First-principles data

1. a-HfO2 (6.7 OH/nm²), reaction [C5H7O2]* + HfCpCl3 → Cl* + [C5H7O2]Hf(C5H5)Cl2* (HfCpCl3 = trichloro(cyclopentadienyl)hafnium) at a full inhibitor layer of acetylacetone (enol) (bound by Hacac + OH* → C5H7O2* + H2O; 3.3 per nm²), less one molecule per cell,, lateral cell area 1.19 nm², under 10 Pa of gas: transition-state theory on optB88-vdW//r2SCAN+rVV10 (remark: not checked against measurements; a higher saddle may lie on the way; an unconfirmed saddle; in the adsorbed product the ligand only bridges to the surface; one patch of a glass that a learned potential made; the product can fall back, so it assumes a further step that takes 1 s; with estimated vibrations) log10 of the net rate per site in s⁻¹ at 150 °C, ignoring competing reactions -7.6, log10 of the net rate per site in s⁻¹ at 250 °C, ignoring competing reactions -9.0, log10 of the net rate per site in s⁻¹ at 350 °C, ignoring competing reactions -10.0
2. SiO2(101) (α-cristobalite, 4.9 Si-H/nm²), reaction Si-H* + HfCp(NMe2)3 → Si-NMe2* + HfH(C5H5)(NMe2)2 (HfCp(NMe2)3 = (cyclopentadienyl)tris(dimethylamido)hafnium), lateral cell area 1.63 nm², under 10 Pa of gas: transition-state theory on ωB97M-V//r2SCAN+rVV10 (remark: r2SCAN+rVV10 missed its lab check on sticking probabilities) log10 of the net rate per site in s⁻¹ at 150 °C, ignoring competing reactions -3.9, log10 of the net rate per site in s⁻¹ at 250 °C, ignoring competing reactions -4.0, log10 of the net rate per site in s⁻¹ at 350 °C, ignoring competing reactions -4.1, log10 of the net rate per site in s⁻¹ at 450 °C, ignoring competing reactions -4.1
3. bare W(110), reaction C4H7O* → C3H7* + CO* at a full inhibitor layer of butanoic acid (bound by nPrCOOH → C4H7O* + O* + ½ H2; 4.0 per nm²), 1.48 nm² cell: transition-state theory on optB88-vdW//r2SCAN+rVV10 (remark: r2SCAN+rVV10 missed its lab check on layers' densities and losses; faster ways of decomposing weren't searched; the product can fall back, so it assumes a further step that takes 1 s; the products may lie far above their lowest places; with estimated vibrations) log10 of the net rate per site in s⁻¹ at 150 °C, ignoring competing reactions -19.1, log10 of the net rate per site in s⁻¹ at 250 °C, ignoring competing reactions -15.5
4. bare Ru(0001), reaction [C4H9S]* + Ru(acac)3 → acac* + [C4H9S]Ru(acac)2 (Ru(acac)3 = tris(acetylacetonato)ruthenium) at a full inhibitor layer of butanethiol (bound by BuSH → C4H9S* + ½ H2; 5.7 per nm²), 1.57 nm² cell, gas at 10 Pa: transition-state theory on rev-vdW-DF2//r2SCAN+rVV10 (remark: not checked against measurements; a surface atom is drawn up, over an unknown barrier; an inhibitor lifts off the surface, over an unknown barrier; from a constrained structure, not a true saddle; includes a rearrangement of the surface; its electronic state is in doubt; the final products' energy is unknown; the top may be a constrained point on the way into the layer; with estimated vibrations) log10 of the net rate per site in s⁻¹ at 150 °C, ignoring competing reactions -86.8, log10 of the net rate per site in s⁻¹ at 250 °C, ignoring competing reactions -71.6, log10 of the net rate per site in s⁻¹ at 350 °C, ignoring competing reactions -61.2